DFT results

compound, space group, case, functional, energy of formation [eV/atom]
Al₄Ni₃Fe, No. 229, -, r²SCAN, -0.58
W₄Ti₃C₅, No. 166, -, r²SCAN, -0.57
Ti₅Ge, No. 63, -, r²SCAN, -0.26
WP₄, No. 26, NM calculation, r²SCAN+rVV10, -0.15
Sn₂ZrO₆, No. 60, -, r²SCAN, -2.46
NiLa₂Ba₂As₄, No. 59, -, r²SCAN, -1.32
CoSn2O2F3, Pc, -, r²SCAN+U+rVV10, -2.00
Rh₂Nb₃As₂, No. 12, -, r²SCAN+rVV10, -0.56
Sn₂SrSe₅, No. 33, -, r²SCAN+rVV10, -0.90
W₂BeCN₂, No. 160, -, r²SCAN, -0.55
MoMn3As3, C2/m, -, r²SCAN+rVV10, -0.35
TaMnAl, Imma, -, r²SCAN, -0.31